* amorphous HfO<sub>2</sub> surface with an OH density of 6.7 nm⁻², full inhibitor layer of trimethoxy(propyl)silane (bound by Si(nPr)(OMe)3 + H* → SiC5H13O2* + CH4O), surface cell area 1.19 nm², 2.5 molecules nm⁻²: r2SCAN+rVV10 (remark: one patch of a glass that a learned potential made) mean length of the Si-O bonds to the surface 1.61 Å, mean length of the O-Hf bonds to the surface 2.52 Å, mean Bader charge of a molecule's largest adsorbed fragment 0.82 e, change in the cell's dipole moment from the uninhibited surface (positive if its positive end points outward) 0.37 e Å